First-principles data

When AgAl7 intermetallic (Cmmm, no. 65) is calculated with PET-OMAD-S (machine-learned potential), the ΔHf is 0.02 eV/atom.

When TiRhNiCu intermetallic (Pmmm, no. 47) is calculated with DFT-LDA, the average volume per atom is 12.1 Å³/atom.

When LaAg2Si2 (Fmmm) is calculated with DFT (r2SCAN), the density of states within about 0.4 eV of the Fermi energy is 0.255 states/eV per atom.

We ran DFT (r2SCAN) on lithium barium strontium phosphide (Li3Ba2SrP3) (R32, no. 155) (remark: doubtful) and found that its static εr is 20.9.

When AgHg2InSe4 (I-42m) is calculated with PET-MAD-S 1.6 (machine-learned potential), the lowest optical phonon frequency at Γ (imaginary shown as negative) is 10.83 cm^-1.

We ran DFT (r2SCAN) on Cs2Na2CdP2 (R-3m) and found that its me* is 0.30 m_0.

When Ag3PdNi intermetallic (P2/m, no. 10) (at 4 GPa) is calculated with DFT (r2SCAN) (remark: doubtful), the spin polarisation of the electronic states near the Fermi level is -44.85 % and the largest local magnetic moment (spin contribution) is 0.744 μ_B.

When scandium aluminum nitride (ScAlN2) (R-3m, no. 166) (at 2.5 GPa) is calculated with PBE0, the theoretical smallest direct gap is 4.622 eV.

When TiAu2 intermetallic (P4/nmm, no. 129) is calculated with PET-MAD-S 1.6 (machine-learned potential), the elastic constant C44 is 62.78 GPa and the νH is 0.362.

We ran OFR2 on magnesium lanthanum copper phosphide (MgLaCuP2) (P3m1, no. 156) (-1.6% biaxial strain in the (11-20) plane) and found that its strain energy is 5.626 meV/atom and its average in-plane stress (tensile positive) is -2.763 GPa.

We ran SevenNet-0+D3(BJ) (machine-learned potential) on dehydroxylated pyrophyllite (Al2Si4O11) (P-1, no. 2) (+1.5% biaxial strain in the (001) plane) and found that its lowest optical phonon frequency at Γ (imaginary shown as negative) is 84.65 cm^-1.

We ran HSE06+D3(BJ) on N2Te3O2 (C2/c, no. 15) (remark: doubtful) and found that its density of states within about 0.4 eV of the Fermi energy is 0.120 states/eV per atom.